We ran DFT-r2SCAN on interstitial hydrogen in amorphous gallium zinc oxide (Ga:Zn = 1:5) (site mean) (remark: a learned potential made the glass; not checked against measurements; some of its traps are shallow in r2SCAN, and may ionise in a larger cell) and found that its energy as a hydroxyl beside two trapped electrons less that as a hydride (charge -1) is -0.03 eV.

When interstitial hydrogen in amorphous indium yttrium oxide (In:Y = 5:1) (site mean) is calculated with DFT-HSE06 (remark: a learned potential made the glass; not checked against measurements; some of its traps are shallow in r2SCAN, and may ionise in a larger cell), the energy as a hydroxyl beside two trapped electrons less that as a hydride (charge -1) is -0.44 eV.

When interstitial H in amorphous In-Sn-Zn oxide (In:Sn:Zn = 1:1:1) (mean over sites) is calculated with HISS (remark: a learned potential made the glass; not checked against measurements; some of its traps are shallow in r2SCAN, and may ionise in a larger cell), the energy as a hydroxyl beside two trapped electrons less that as a hydride (charge -1) is -0.39 eV.

We ran HSE06 (relaxed in HSE06) on interstitial hydrogen in amorphous indium zinc oxide (In:Zn = 1:3) (site mean) (remark: a learned potential made the glass; not checked against measurements; some of its traps are shallow in r2SCAN, and may ionise in a larger cell) and found that its energy as a hydroxyl beside two trapped electrons less that as a hydride (charge -1) is -0.14 eV.